Compound	Theory	Smallest bond length between W of the adsorbate and Si of the surface [Å]	Shortest bond from adsorbate W to surface W [Å]	Smallest bond length between N of the adsorbate and Si of the surface [Å]	d_C–C of the adsorbed species [Å]	Maximum W-N bond length within the adsorbate [Å]	Maximum C-N bond length within the adsorbate [Å]
W((CH3)3CN)2(N(CH3)2)2 adsorbed on Si-terminated tetragonal WSi2(112)	rev-vdW-DF2	3.08	3.22	1.87	1.54	2.27	1.49